DFT results

When a free-standing 0.74 nm thick (111) film of cubic NiAl (Pm-3m, cubic) (9 atomic layers, symmetric Al termination) is calculated with RPBE on rescaled r2SCAN geometries, the density of states at the Fermi level is 0.602 states/(eV atom). We ran r2SCAN + T-matrix and Boltzmann transport on Mn substituting for C in 3C-silicon carbide (F-43m, cubic) (charge state +2, 3 unpaired electrons, off-site Mn resembling a vacancy-interstitial pair, free-carrier scattering neglected, defect concentration 1 × 10²⁰ cm⁻³) (remark: this method missed its lab check on dopants that give free carriers; the defect's scattering is probably a little low; leaves out scattering by the defect's spin or reorientation) and found that its mean phonon-defect scattering rate from the force-constant change alone (2 THz) is 0.58 ns⁻¹, its mean phonon-defect scattering rate from the force-constant change alone (3 THz) is 4.4 ns⁻¹, its mean phonon-defect scattering rate from the force-constant change alone (4 THz) is 34 ns⁻¹, its mean phonon-defect scattering rate from the force-constant change alone (6 THz) is 110 ns⁻¹, its mean phonon-defect scattering rate from the force-constant change alone (8 THz) is 190 ns⁻¹ and its mean phonon-defect scattering rate from the force-constant change alone (12 THz) is 150 ns⁻¹. We ran rev-vdW-DF2 on a single Si atom adsorbed on the distorted bare (100) surface of cubic TaN (remark: the same calculation in r2SCAN+rVV10 missed its lab check on barriers; the adatom is metastable, as it's lower once it enters or rearranges the surface; it may sink or react before it hops; a soft, vacancy-free slab, unlike the real crystal) and found that its hopping diffusion barrier in the easiest direction is 1.106 eV and its hopping diffusion barrier in the second easiest direction is 1.154 eV. We ran ωB97M(2)//PBE0-D3(BJ) on the gas-phase reaction Si(nPr)Cl3 + NH3 → SiCl3(NH2) + C3H8 and found that its reaction enthalpy at 298 K is -50.9 kJ/mol. We ran r2SCAN on r2SCAN+rVV10 geometries on a surface Ir atom (bonded to 2 H, O and 9 Ir, and to C of the adsorbate; 0.9 Å below the adsorbate-free surface's top heavy atom) beside reacted Ta(NMe2)5 (split into C10H28N5Ta (on Ir and O) and 2 × H (on Ir)) on Ir(111)-(2×2) with 0.25 ML of O in fcc sites (coverage 0.98 × 10¹⁴ cm⁻²) (remark: other products may be lower) and found that its Bader charge of Ir (ground state) is 0.38 e and its Bader charge of Ir (with the core hole, counting its charge) is 0.22 e. We ran HSE06 on Y_S defect in a free-standing 2H-MoS2 monolayer (remark: such values missed their lab check) and found that its transition level above valence band (+1/0) is 0.65 eV, its transition level below conduction band (+1/0) is 1.57 eV, its transition level relative to the vacuum level (+1/0) is -5.72 eV, its transition level above valence band (0/-1) is 1.71 eV, its transition level below conduction band (0/-1) is 0.51 eV and its transition level relative to the vacuum level (0/-1) is -4.66 eV. We ran r2SCAN+rVV10 + harmonic transition-state theory on rescaled r2SCAN geometries and vibrations on F migration by the interstitial mechanism in TaSi2 (P6222) (in the fastest direction, nearly isotropic, under 1 bar each of HF and H2, as if the solution stayed dilute and no compound formed) (remark: not checked against measurements) and found that its log10 of the permeability in atoms/(m s) (100 °C) is -39.2, its log10 of the permeability in atoms/(m s) (400 °C) is -13.9 and its log10 of the permeability in atoms/(m s) (800 °C) is -2.0. When interstitial N (N_i) diffusion in cubic RuAl (Pm-3m, cubic) is calculated with RPBE + harmonic transition-state theory on rescaled r2SCAN geometries and vibrations (remark: not checked against measurements), the log10 of the diffusivity in m²/s (100 °C) is -29.2, the log10 of the diffusivity in m²/s (400 °C) is -19.0, the log10 of the diffusivity in m²/s (800 °C) is -14.3, the activation energy of diffusion (Arrhenius slope at 400 °C) is 1.70 eV and the log10 of the diffusion prefactor D0 in m²/s (400 °C) is -6.3.